Simulation summary

## Ga₂HgCd₃Cu₂Se₈ in C2
r²SCAN results
enthalpy of mixing ΔH_mix from the I-42m end members CuHg₂GaSe₄ and CuCd₂GaSe₄: 0.384 meV per atom
hole effective mass mh* harmonically averaged over directions: 0.229 m_0